First-principles data

cubic Fe<sub>7</sub>Zr<sub>4</sub>Ge<sub>6</sub> (Im-3m), (001)-plane biaxial strain: +1.5%; DFT-PBEsol (remark: doubtful); mean density of states in a window of roughly ±0.4 eV centred on E<sub>F</sub> 0.784 states/eV per atom; near-E<sub>F</sub> spin polarization -32.41 %; largest single-site spin moment (m<sub>max</sub>) 1.161 μB; strain energy E<sub>s</sub> 6.165 meV per atom; half-trace of the in-plane stress tensor (compression negative) 4.719 GPa